Simulation summary

We ran r2SCAN on ordered Ta0.5Nb0.5Rh2Al3 (space group I4/mmm, #139) and found that its energy of formation is -0.88 eV/atom.
When Mg3Zr (space group Cmmm, #65) is calculated with r2SCAN, the energy of formation is 0.07 eV/atom.
When Cu2GaInMgS5 (space group Cm, #8) is calculated with PBEsol, the energy of formation is -0.72 eV/atom.
We ran PBEsol on CuMnPt8 (space group P4/m, #83) (remark: not the ground state) and found that its energy of formation is -0.13 eV/atom.